Simulation summary

silicon, interstitial vanadium atom, charge +2, spin 3/2, about Td symmetry, nucleus: Si with 4 Si at 2.35 to 2.36 Å, 5.96 Å from the atom with the most spin, mean of 12 alike
functional: HSE06
remark: the isotropic part lacks core polarization
²⁹Si a_iso: -0.95 MHz
²⁹Si anisotropic HFCC A_aniso (A∥ = A_iso + 2A_aniso): -0.15 MHz

4H-silicon carbide in #186, carbon self-interstitial, 4H polytype, charge +1, spin 1/2, about C1 symmetry, nucleus: Si with 4 C at 1.83 to 1.87 Å, 1.83 Å from the atom with the most spin
functional: HSE06
remark: the isotropic part lacks core polarization
²⁹Si a_iso: -17.0 MHz
²⁹Si anisotropic HFCC A_aniso (A∥ = A_iso + 2A_aniso): -2.41 MHz

alpha-quartz SiO2 in P3221, Sn on Si's site next to interstitial O, charge +2, spin 1, about C1 symmetry, nucleus: Si with 4 O at 1.56 to 1.92 Å, 2.77 Å from the atom with the most spin
functional: r²SCAN on HSE06 geometries
remark: the isotropic part lacks core polarization
²⁹Si a_iso: -10.1 MHz
²⁹Si anisotropic HFCC A_aniso (A∥ = A_iso + 2A_aniso): -2.62 MHz

β-silicon nitride, carbon substituting for silicon neighboring oxygen substituting for nitrogen, charge -2, spin 1/2, on the N site with 3 Si at a mean 1.74 Å, about C1 symmetry, nucleus: Si with 4 N at 1.72 to 1.77 Å, 3.04 Å from the atom with the most spin
functional: r²SCAN on HSE06 geometries
remark: the isotropic part lacks core polarization
²⁹Si a_iso: -21.4 MHz
²⁹Si anisotropic HFCC A_aniso (A∥ = A_iso + 2A_aniso): -2.84 MHz